Calculated properties

Formula; System; Functional; Remark; Result
gallium zinc oxide (amorphous, 5 Ga per 1 Zn); "H atom (neighbours Ga at 1.59 Å (which has 3 O), Ga at 1.74 Å (4 O); nearest O at 2.32 and 2.47 Å) at an O vacancy with two H 2.7 and 4.2 Å away (charge +2; as one H on metal and a hydroxyl; the missing O was bonded to 3 Ga; the metals nearest to the vacant site are Ga at 2.0 Å, Ga at 2.1 Å, Ga at 2.4 Å, Ga at 2.8 Å and Ga at 3.4 Å)"; r²SCAN; "such values missed their lab check, which had only other elements; a learned potential made the glass"; "quadrupole coupling C_Q of ²H 0.105 MHz; field-gradient asymmetry η 0.18"
antiparallel bilayer of H-WTe2 on HfS2 sliding from AbC AcA to AbC BaB stacking; sites labeled bottom to top, uppercase for anions and lowercase for cations, strained to the same lattice parameter; optB86b-vdW; "not checked against measurements; rough, as the gap is nearly or fully closed; sensitive to the choice of valence shells"; "interlayer binding energy (in AbC AcA stacking) 24.66 meV/Å²; sliding barrier (out of AbC AcA stacking) 33.86 meV per unit cell; sliding barrier per area (out of AbC AcA stacking) 3.072 meV/Å²; sliding barrier (out of AbC BaB stacking) 2.90 meV per unit cell; peak interlayer shear stress (out of AbC AcA stacking) 569 MPa"
V_As near the interface of coherently strained In0.5Al0.5As on In0.5Ga0.5As(001); 8.1 Å from interface 2 on the In0.5Al0.5As side, at a site with 2 Al and 2 In nearest neighbours; HSE; "one site in one model; the defect moves or rebonds away from this site; includes a wider rearrangement of the stack; not converged with the cell's size; this method missed its lab check"; effective correlation energy U (charge -2) -0.20 eV
N on O's site with added H near the interface of amorphous Al2O3 on β-Ga2O3(-201); 5.9 Å into the β-Ga2O3 from interface 1; TASK; "one site in one model; shallow levels aren't counted; its depth differs with its charge"; "stable charge with the Fermi level at the VBM of β-Ga2O3 1 e; stable charge with the Fermi level at the CBM of β-Ga2O3 0.00 e"